Computed values

1. potassium rhodium telluride (KRhTe2) [R-3m], point defect Pb_Rh, site fraction 1/7: DFT-HSE06 substitution energy E_sub 1.64 eV
2. Ba5Se2S2Te [Cm]: PET-OMAD-S (machine-learned potential) K_0 38 GPa
3. Mg-Y-Cu compound Mg3Y2Cu [R-3m], point defect Fe_Cu, site fraction 1/4: DFT-PBEsol substitution energy E_sub 1.07 eV
4. SrPt2InSb [P21/m], (010) surface, 6.8 Å film: DFT-r2SCAN E_vac − E_F 3.82 eV
5. scandium hafnium oxide (Sc3HfO6) [P21/m]: DFT-PBEsol V/N 10.8 Å^3/atom
6. TaHf2S2Se4 [P3m1], point defect Ta_Hf (q = 0) (next to 3 S and 3 Se), 36-atom supercell: rVV10 density of states N(E) averaged over approximately E_F ± 0.4 eV 0.370 states/eV per atom
7. Cu5In [P-62m], (10-10) surface, 4.0 Å film: DFT-HSE06 E_vac − E_F 4.17 eV
8. α-quartz germanium(IV) oxide [P3121], point defect Ni_Ge, site fraction 1/9: N12 (remark: doubtful: it includes the strain energy of another functional's geometry) substitution energy E_sub 5.96 eV